DFT results

- InGaZnO4 (amorphous), Ga atom (bonded to 5 O; 3.26 Å from the defect) at interstitial H (charge -1; as H on metal; nearest metals Ga at 1.6 Å, Zn at 2.0 Å, Ga at 2.8 Å, In at 3.0 Å and Ga at 3.3 Å): LAK on r2SCAN geometries (remark: such values missed their lab check; a learned potential made the glass; usually not the lowest form at this charge; includes a lasting rearrangement of the glass) ⁷¹Ga QCC (C_Q) 24.9 MHz